First-principles data

- B absorbed interstitially just under the Si-terminated (112) surface of WSi$_2$ (tetragonal), 1.2 B atoms/nm², most stable site 2.15 to 4.3 Å deep: rev-vdW-DF2 maximum host-atom displacement Δr$_{max}$ 0.44 angstrom, elastic strain energy stored in the host lattice 1.46 eV
- amorphous In$_2$O$_3$ capped with amorphous HfO$_2$, O atom (bonded to 3 In at 2.08 to 2.19 Å; 3.0 Å from the defect's centre; 3.1 Å into the amorphous In2O3 from the interface) at an In vacancy with added 3 H (charge +2; 3.5 Å into the amorphous In2O3 from the interface) in a stack: HSE06 ΔSCF (remark: atoms' shifts narrowly missed their lab check; one small model of the interface; includes a wider rearrangement of the stack) O 1s BE shift (reference: mean peak position inside the amorphous In$_2$O$_3$, defect absent) -0.56 eV